Calculated properties

MnIr4 (I4/m), (001) surface plane, film thickness 3.8 Å / r²SCAN+SOC (remark: not the ground state) / work function 5.08 eV
HfWSi (Pnma), Cr at the W position, site fraction 1/8 / LAK (remark: doubtful: it includes the strain energy of another functional's geometry) / substitution energy 0.67 eV
In2Te3 (R-3c) / LDA / density of states within about 0.2 eV of the Fermi level 0.146 states/eV per atom
barium bismuthate (R3), Ge at the Bi position (site 2 of 2), site fraction 1/8 / DD-r²SCANH (remark: doubtful) / theoretical widest gap near the Fermi level 1.857 eV
InAlAsSb (Pmmn), (100) surface plane, film thickness 22.5 Å / GAM / work function 3.92 eV
La2Ni2GeSi (P4mm) / r²SCAN / density of states within about 0.4 eV of the Fermi level 0.727 states/eV per atom
TaMo3 (P4/nmm), (100) surface plane, film thickness 9.5 Å / HSE / work function 3.91 eV
Ti2VSi3 (Amm2) / BLYP (remark: doubtful: it includes the strain energy of another functional's geometry) / formation energy -0.21 eV/atom